Rh₆Ru₂Cr [C2/m] | r2SCAN+rVV10 | density of states within about 0.2 eV of the Fermi level 1.058 states/eV per atom
Sn4CSi3 [Amm2], +0.5% biaxial strain in the (001) plane | OFR2 | density of states within about 0.2 eV of the Fermi level 0.102 states/eV per atom